Calculated properties

Compound & Symmetry & System & Functional & Remark & Result \\
\hline
wurtzite AlN & P6$_{3}$mc, no. 186 & Be$_{Al}$-Ga$_{Al}$ & DFT (r2SCAN) & - & association energy (positive if bound) for Be$_{Al}^{0}$ + Ga$_{Al}^{0}$ -> (Be$_{Al}$-Ga$_{Al}$)$^{0}$ 0.02 eV; association energy (positive if bound) for Be$_{Al}^{-}$ + Ga$_{Al}^{0}$ -> (Be$_{Al}$-Ga$_{Al}$)$^{-}$ 0.04 eV \\
monoclinic ZrO2 & P21/c & Hf on Zr's site next to a vacancy of Zr & hybrid DFT (HSE06) & the host may rearrange around Hf_Zr–v_Zr(0); Hf_Zr–v_Zr can rearrange into a lower defect; the host may rearrange around v_Zr(0); v_Zr can rearrange into a lower defect & association energy (positive if bound) for Hf$_{Zr}^{0}$ + V$_{Zr}^{0}$ -> (Hf$_{Zr}$-V$_{Zr}$)$^{0}$ 0.01 eV \\